Calculated properties

Co$_2$(CO)$_8$/SiH$_3$N(CH$_3$)$_2$ thermal ALD of CoSi$_2$ (Co$_2$(CO)$_8$ dosed first) on Co/Si-terminated CoSi$_2$(110), doses: 10 Pa for 2 s then 100 Pa for 10 s, with 5 s purges
functional: a mean-field microkinetic model on r2SCAN+rVV10//rev-vdW-DF2 (worse than guessing on published processes)
remark: this model missed its lab check; growth from the precursor alone may be false; the model has no sink for the precursor's carbon, so any that stays limits growth; saturation is unsure, as dense layers rebuild the surface; unlimited, CVD-like growth from an endless supply of gas, with solid C favoured; the amount may depend on the film's assumed reach
net Co growth per cycle (300 °C): 8.7 atoms/nm²
net Si growth per cycle (300 °C): 16 atoms/nm²